Simulation summary

According to HSE06, Nd₂TiS₅ [Pbam, no. 55] (remark: 4f levels left out) has a computed band gap of 0.35 eV.

According to r2SCAN, TcH [Fm3̄m, no. 225] has a mean atomic volume of 8.0 A^3/atom.

According to r2SCAN, IrPt₂B₃ [P6̄m2, no. 187] has a ΔHf of -0.07 eV per atom.

At the rev-vdW-DF2 level, Ti₃Sn₄Ge₂F₂₄ [C2, no. 5] shows a ΔHf of -2.86 eV per atom.

At the HSE06 level, KTeO₂F [Cm, no. 8] shows a computed minimum direct energy gap of 4.19 eV.

According to PBEsol, LiMgHg₅ [P4/mmm, no. 123] has a total magnetic moment per atom of 0.00 μB per atom.

At the HSE06 level, BaCaCdBiAs [Cmc2₁, no. 36] shows a computed band gap of 0.76 eV.

At the r2SCAN level, ZnIn2Se4 [Amm2] shows a mh* along the heaviest direction of 4.80 m0, a density of states effective mass of holes mdh of 1.14 m0, a vertical energy spacing from the valence band edge to the next band below of 0.89 eV and a smallest separation ΔE_min to the next band for near-edge hole states of 0.78 eV.

According to PBEsol, LiPtH2 [P4/mmm] has a mean atomic volume of 8.7 A^3/atom.

At the Boltzmann equation in PET-MAD, on a structure that the potential relaxed and DFT didn't level, MgPdS₂Cl₂ [P3̄m1, no. 164] (temperature: 300) shows an average κL at 300 K (MLIP, BTE) of 26.47 W m-1 K-1, a BTE-calculated κ_latt in the direction of easiest heat flow at 300 K (ML interatomic potential) of 39.65 W m-1 K-1, a lowest directional lattice thermal conductivity at 300 K from the Boltzmann transport equation with a machine-learning interatomic potential of 0.13 W m-1 K-1, a ratio of maximum to minimum directional lattice thermal conductivity at 300 K from the Boltzmann transport equation with a machine learning interatomic potential of 298.48, an isotropic average of κl at 300 K in the absence of isotopic disorder (MLFF-based Boltzmann transport calculation) of 28.23 W m-1 K-1 and a MLIP-BTE average phonon linewidth normalized by frequency at 300 K of 1.3 %.

At the r2SCAN level, RbCdAs₃O₆ [Ama2, no. 40] shows a total magnetic moment per atom of 0.00 μB per atom.

At the r2SCAN level, NaAsF6 [P312] (remark: without LO-TO splitting) shows a maximum zone-center phonon frequency (no LO-TO splitting) of 686 1/cm.

At the HSE06+D3 level, MgSnSb2Br4 [P3m1] shows a computed minimum direct energy gap of 1.49 eV, a density of 4.85 g/cm^3 and an energy relative to the most stable decomposition products of 97 meV atom⁻¹.

At the phonons alone in r2SCAN, at 300 K level, Li₂Pt [P3̄m1, no. 164] shows a mean free path of conduction electrons at 300 K with the r2SCAN meta-GGA of 22.5 nm.

According to r2SCAN, Na2ZrTeO6 [R-3] has an electronic contribution to the dielectric constant of 3.79, a lowest Γ-point optical vibrational wavenumber of 77 1/cm, a highest zone-centre phonon wavenumber with the longitudinal-optical (LO) correction of 855 1/cm and a mean infrared-active phonon frequency of 106 1/cm.

At the r2SCAN, from the optical spectrum level, Th6SiP7 [R3] shows a free-carrier plasma energy of 1.73 eV.